Calculated properties

Compound; Symmetry; System; Method; Remark; Result
Ni3Ir; R-3m; -; PBE; -; mean atomic volume 12 Å³/atom
Sc3In2GaN6; P3m1; -; PET-OMAD-S (machine-learned potential); -; compression modulus 140 GPa
AsSbSe3; Pnma; Sn_Sb, 1 of 8 replaced; LDA; doubtful: it includes the strain energy of another functional's geometry; substitutional energy -0.1 eV
Sn8AuPt; C222; -; PBE; -; "unit-cell edge length a 6.639 Å; b-axis lattice constant 11.76 Å; cell length c 6.565 Å; mass density 8.693 g/cm3; mean NN distance 2.843 Å; shortest interatomic contact 2.828 Å"